DFT results

compound & symmetry & functional & softest optical mode frequency at q = 0 (negative if unstable) [cm^-1] \\
\hline
CaHfN$_{2}$ & #166 & LDA & 143.6 \\
Cd$_{2}$Hg$_{2}$ZnS$_{5}$ & #160 & r2SCAN & 18.80 \\